Calculated properties

crystal; space group; system; method; distance between P and its closest neighboring atom at the core, charge +1 [Å]; Löwdin atomic charge of P at the dislocation core (defect charge state +1) [e]; distance from the dislocation core center to the most stable site, q = +1 [Å]; Voronoi excess volume, before segregation, of its most favourable core site at charge +1 [%]
carborundum; F-43m, #216; substitutional P on the C site at a perfect screw dislocation, Burgers vector 1/2⟨110⟩, line along ⟨110⟩, core structure: glide set, reconstructed with a double period, one defect per 12.3 Å of line; DFT-r2SCAN; 1.84; 0.28; 0.5; -5.6